Calculated properties

Crystal, Space group, Theory, Result
FeCu12In3, P4/mmm, DFT (PBEsol), volume per atom 13 Å^3/atom
orthorhombic La2LiAuIn4, "Amm2, #38", PET-OMat-S (machine-learned potential), G_H 27.25 GPa; Hill Young's modulus E_H 69.72 GPa; ν_H 0.279; polycrystalline longitudinal sound velocity 3.403 km/s; transverse acoustic velocity v_T in polycrystalline form 1.883 km/s; θ_D from elastic constants 212.4 K